{"formula": "ordered Na2Se0.5S0.5", "sg": "P4/mmm", "case": "(201) facet", "xc": "r2SCAN+rVV10", "surface energy γ [J/m²]": 0.42}
{"formula": "alpha-GeSe", "case": "(100) facet", "xc": "r2SCAN+D4", "surface energy γ [J/m²]": 0.22}
{"formula": "GaTi3N2", "sg": "P6_3/mmc", "case": "(10-10) facet", "xc": "PBEsol", "surface energy γ [J/m²]": 1.81}
{"formula": "Fe7Al(PO4)8", "sg": "P1", "case": "(10-1) facet", "xc": "r2SCAN+U", "remark": "perhaps lowered by a distortion", "surface energy γ [J/m²]": 0.68}